At the r²SCAN level, ZrTi2B6 (space group R-3m) shows an average volume per atom of 9.2 Å³/atom.
According to optB88-vdW, AlLuBr6 (space group No. 5) has a formation energy from the elements of -1.86 eV/atom.
According to r²SCAN, MnHgSeTe (space group P3m1) (remark: not the ground state) has a calculated density of 6.280 g/cm3, a ⟨d_NN⟩ of 2.660 Å, a length of lattice vector a of 4.429 Å, a unit-cell parameter c of 14.38 Å and a mean distance between the manganese site and the 4 closest atoms of 2.668 Å.
At the GGA-PBEsol level, Au2BaSiTe3Se (space group No. 1) (uniaxial [100] strain of +1.6%) shows a lowest zone-center optical phonon frequency (negative if imaginary) of 21.39 1/cm.